First-principles data

| compound | symmetry | theory | remark | theoretical band-gap energy [eV] |
|---|---|---|---|---|
| rhombohedral Rb3CeHo3Se8 | R-3m | hybrid DFT (HSE06) | 4f levels left out | 1.95 |
| rhombohedral Na3LiU3S8 | R-3m | hybrid DFT (HSE06) | - | 2.28 |
| monoclinic YbGeF7 | P21 | hybrid DFT (HSE06) | - | 6.27 |
| monoclinic Pu2OBr3 | C2/m | hybrid DFT (HSE06) | - | 0.92 |